DFT results

| crystal | functional | remark | result |
|---|---|---|---|
| AuAl₂(111)/monolayer PtS₂ | r2SCAN+rVV10 with HSE06 band edges | the sheet didn't stay whole; this method failed a lab check: a barrier's change between two contacts, against spectra | Ec − EF at the interface 1.04 eV; EF − Ev at the interface 1.61 eV |
| W(100) [Im3̄m] on a cubic Cu(100) substrate, coincidence cell 4 | r2SCAN+rVV10 | - | work of separation (WoS) 4.11 J/m²; shortest film–substrate distance 2.45 Å; Φ(W) − Φ(Cu) -0.473 eV |
| Fm-3m SrF2(110) on Cmc21 SrBi2Ta2O9(110) | r2SCAN+rVV10 with HSE06 band edges | - | VBO (SrF₂ relative to SrBi₂Ta₂O₉) -2.73 eV; CBO (SrF₂ relative to SrBi₂Ta₂O₉) 2.61 eV |
| SiO₂(100) [P4₁2₁2] on a rhombohedral B(112̄0) substrate, coincidence cell 4 | r2SCAN+rVV10 | - | work of separation (WoS) 3.22 J/m²; shortest film–substrate distance 1.44 Å; interface dipole potential step ΔV 2.77 eV |